r²SCAN+rVV10 gives the etch step (*O)3Si(OH) + H2O(g) + NH3(g) → (*O)2Si(OH)2 + *OH + NH3(g) (H2O breaking the Si-O back bond, with NH3 as the proton's relay) on single-silanol-terminated (101) surface of α-cristobalite SiO₂ with a hydroxyl density of 4.9 nm⁻² (1.63 nm² slab model) a bond length d_Si–O in the product for the bond formed in the reaction of 1.60 angstrom and a bond length d_O–H in the product for the bond formed in the reaction of 0.97 angstrom.